Compound; Symmetry; Theory; Energy at which direct absorption first reaches 1 per micrometre [eV]; Calculated E_onset − E_g [eV]; Energy at which direct absorption first reaches 10 per micrometre [eV]; Direct absorption coefficient at 589 nm [per μm]; Theoretical maximum power conversion efficiency of a 0.5 μm thick solar cell from direct absorption [%]
Rb₂MoO₆Se; Pnma; r2SCAN shifted to the HSE06 gap; 4.54; 0.08; 5.12; 0.00; 0.0
lithium tetrathiophosphate (Li₃PS₄); Pmn2₁; r2SCAN shifted to the HSE06 gap; 4.23; 0.30; 5.11; 0.00; 0.0
C₉H₁₄N₄O₃; Pc; r2SCAN+rVV10 shifted to the HSE06 gap; 4.96; 0.35; 5.02; 0.00; 0.0
hexagonal gadolinium trihydroxide; -; r2SCAN shifted to the HSE06 gap; 5.51; 0.06; 6.35; 0.00; 0.0